Computed values

- CaN$_{4}$H$_{16}$B$_{2}$ in C2/m: r2SCAN + SOC spin splitting of the valence band 0.00 meV, valence-band linear Rashba/Dresselhaus spin-splitting coefficient 0.00 eV Å, magnitude of the conduction-band spin splitting 0.00 meV, k-linear conduction-band spin-splitting coefficient 0.00 eV Å